Simulation summary

Crystal	Symmetry	System	Functional	Remark	Result	observed
GaCeO3	Pnma, No. 62	-	r2SCAN meta-GGA	-	ΔEf -2.92 eV atom⁻¹	-
NbTaTi2N4	I4/mmm, No. 139	-	r2SCAN meta-GGA	-	density of states N(E) averaged over approximately EF ± 0.4 eV 0.437 states/eV per atom	-
Mo2ZrSiC4 (11-20)	P3m1, No. 156	5.1 Å film	AM05	-	WF 3.77 eV	-
TiSn3S8	P2/m	sheet, 1 layer	r²SCAN+D3(BJ)	-	directional harmonic mean hole mass ⟨1/mh*⟩⁻¹ 0.342 m_0	-
Pd2AsTe (11-20)	P-6m2, No. 187	9.9 Å film	GGA-PBEsol	-	surface energy γ 0.69 J/m^2	-
BiSc4Te2Se	P2/m, No. 10	neutral B(i), 32-atom cell	r2SCAN meta-GGA	-	density of states N(E) averaged over approximately EF ± 0.4 eV 0.560 states/eV per atom	-
CrCu4Se4	I-42m, No. 121	neutral Vac(Cr), 36-atom cell, from the pure elements	GGA-PBEsol	-	defect formation enthalpy ΔHf 0.54 eV	-
PbMnTeO6 (11-20)	P312, No. 149	10.2 Å film	HISS	not the ground state	calculated band gap 3.10 eV	-
Pb3S2I2	-	thin film exposing the (110) face, about 12 Å thick (on the ordered crystal's own axes), with Sn for the outermost Pb	HSE06 hybrid DFT	-	calculated band gap 2.49 eV	-
Rh6Fe2B	Fm-3m, No. 225	C(B), 1 in 4	r2SCAN meta-GGA	doubtful	total magnetization of the cell 37.07 μ_B	-
CoLa	P63/mmc, No. 194	Ru(Co), 1 in 16	SevenNet-l3i5 (machine-learned potential)	-	substitution energy E_sub -0.36 eV	-
InCu2Ce2	P4/mbm, No. 127	-	GGA-PBEsol	doubtful: the average over energy may be far from the value at the Fermi level itself, and can even change the other way	density of states N(E) averaged over approximately EF ± 0.4 eV 3.837 states/eV per atom	-
Pd2Au5Ag2	C2/m	-	HISS	-	calculated band gap 0.00 eV	-
Ge3SnPb4	Cm, No. 8	-	GGA-PBEsol	doubtful: the cell and its end members may not have kept one structure	E_mix (ref. Ge3Sn5 and Ge3Pb5, both Fmm2) 8.697 meV per atom	-
Zn4AgAu3 (11-20)	R-3m, No. 166	11.0 Å film	HSE06 hybrid DFT	doubtful: it includes the strain energy of another functional's geometry	surface energy γ 0.88 J/m^2	-
LaCa3Sr2Te6	C2/m, No. 12	Ba(Sr), 1 in 6	vdW-DF2	doubtful: it includes the strain energy of another functional's geometry	substitution energy E_sub -0.03 eV	-
Y8InSn5	I-4	-	r2SCAN meta-GGA	-	cell parameter a 9.305 Å; cell parameter along the c axis 9.314 Å	-
AlRbCs2Cl6	Fm-3m, No. 225	neutral Cl(i), 30-atom cell, from the pure elements	GGA-PBEsol	-	defect formation enthalpy ΔHf 0.77 eV	-
Al2BPAs2	P3m1	Cd substituting for Al (next to 3 As and 1 P), 1 in 8	GGA-PBEsol	-	calculated energy separation between the highest filled and lowest empty states 0.000 eV	-
Ga3ZnIr4Ca2	P-4m2, No. 115	-	HSE06 hybrid DFT	-	density of states N(E) averaged over approximately EF ± 0.4 eV 0.275 states/eV per atom	-
ZnS	P3m1, No. 156	Ti(Zn) (site 3 of 8), 1 in 24	HSE06 hybrid DFT	doubtful	calculated largest gap near EF 1.547 eV	undoped ZnS (phase not stated): band gap 3.6 eV (bulk)
Ga2InZr2	P4/mbm, No. 127	Pb(Ga), 1 in 12	PET-MAD-S 1.6 (machine-learned potential)	-	substitution energy E_sub 1.78 eV	-
TlLi2AsI6	R-3, No. 148	-	GGA-PBEsol	-	directional harmonic mean hole mass ⟨1/mh*⟩⁻¹ 0.400 m_0; Hill shear modulus 7.99 GPa; polycrystalline Young's modulus (Hill) 19.90 GPa; c11 30.57 GPa; c12 9.40 GPa	-
C14 Cr2Ti	P63/mmc, No. 194	Pt(Cr) (6-fold site), 1 in 24	MACE-MPA-0 (machine-learned potential)	-	substitution energy E_sub -1.40 eV	-